Calculations on the reaction O-SiMe2(NMe2)* + H → O-SiMe2* + HNMe2 (ligand's removal by a hydrogen atom; following O-H* + SiMe2(NMe2)2 → O-SiMe2(NMe2)* + HNMe2; the grafted Si is bonded to one O of the surface) on α-cristobalite SiO2(101) with 4.9 single silanols per nm² (1.63 nm² cell) with HSE06-D3(BJ)//r2SCAN+rVV10 with a CCSD(T) cluster correction (remark: not checked against measurements; the saddle covers only part of the step) yield an energetic span of the reaction path, desorption included (largest rise from any state to a later one) of 0.53 eV.